Computed values

- Ti₂TaSi₆ (C222): r²SCAN a-axis lattice constant 4.739 Å, unit cell dimension b 8.179 Å, c-axis length 6.556 Å
- RbKS (Pnma): HSE06 a-axis lattice constant 8.300 Å, unit cell dimension b 4.999 Å, c-axis length 9.505 Å, crystal density 2.638 g/cm³, average distance from each atom to its closest neighbor 3.222 Å, minimum atomic pair distance r_min 3.146 Å
- La₂YSc (Cm): GGA-PBEsol a-axis lattice constant 6.096 Å, unit cell dimension b 3.520 Å, c-axis length 11.52 Å
- beryllium diphosphide (BeP₂) (C2/c), vanadium-on-P substitution (site 1 of 5), 1 in 16: HSE06 a-axis lattice constant 10.07 Å, unit cell dimension b 10.04 Å, c-axis length 7.960 Å, mean dopant-site bond length (CN = 4) 2.417 Å, per-atom volume change ΔV/V0 1.958 %
- IrGa2 (P-62m), In substituting for Ga (12-fold site), 1 in 18: r²SCAN a-axis lattice constant 7.138 Å, c-axis length 3.081 Å, mean dopant-site bond length (CN = 12) 2.861 Å, per-atom volume change ΔV/V0 1.781 %
- Na₂HOBr (P2₁/m): HSE06 a-axis lattice constant 6.321 Å, unit cell dimension b 3.748 Å, c-axis length 7.535 Å, crystal density 2.789 g/cm³, average distance from each atom to its closest neighbor 1.880 Å, β (conventional cell) 107.7 °
- Sr₃Ti₂RhO₉ (P-3m1), vanadium-on-Ti substitution, 1 in 6: r²SCAN a-axis lattice constant 5.514 Å, c-axis length 6.759 Å, mean dopant-site bond length (CN = 6) 1.882 Å, per-atom volume change ΔV/V0 -0.604 %
- Sc₄PdZnAl₂ (R-3m): r²SCAN a-axis lattice constant 4.749 Å, c-axis length 23.23 Å
- Ag2CuPTe4 (I-4), Zn substituting for Cu, 1 in 4: r²SCAN a-axis lattice constant 6.319 Å, c-axis length 11.67 Å, mean dopant-site bond length (CN = 4) 2.645 Å, per-atom volume change ΔV/V0 1.389 %
- A15 Ta₃Au (Pm-3n), Pt-on-Au substitution, 1 in 8: r²SCAN a-axis lattice constant 5.205 Å, mean dopant-site bond length (CN = 12) 2.890 Å, per-atom volume change ΔV/V0 -0.342 %
- Ag2GaAl4 (R-3m), Pb substituting for Ag, 1 in 8: r²SCAN a-axis lattice constant 2.955 Å, c-axis length 47.12 Å, mean dopant-site bond length (CN = 12) 2.969 Å, per-atom volume change ΔV/V0 3.260 %
- ZnWO4 (P2/c), Si substituting for Zn, 1 in 4: HSE06 a-axis lattice constant 4.571 Å, unit cell dimension b 5.625 Å, c-axis length 4.924 Å, mean dopant-site bond length (CN = 6) 1.851 Å, per-atom volume change ΔV/V0 -4.458 %
- As₈Se₃ (R-3m), Br-on-Se substitution (6-fold site), 1 in 12: rVV10 a-axis lattice constant 3.860 Å, c-axis length 62.22 Å, mean dopant-site bond length (CN = 6) 3.021 Å, per-atom volume change ΔV/V0 1.730 %
- CdSnAsSb (R3m), Li-on-Cd substitution, 1 in 7: r²SCAN a-axis lattice constant 4.440 Å, c-axis length 21.96 Å, mean dopant-site bond length (CN = 4) 2.597 Å, per-atom volume change ΔV/V0 -1.379 %
- tantalum heminitride (Ta₂N) (P-31m), Ru-on-Ta substitution, 1 in 18: r²SCAN a-axis lattice constant 5.269 Å, c-axis length 4.930 Å, mean dopant-site bond length (CN = 3) 2.159 Å, per-atom volume change ΔV/V0 -0.665 %
- NaCrSe₂ (R3m), As-on-Se substitution (site 2 of 2), 1 in 14: r²SCAN a-axis lattice constant 3.725 Å, c-axis length 20.91 Å, mean dopant-site bond length (CN = 3) 2.535 Å, per-atom volume change ΔV/V0 -0.226 %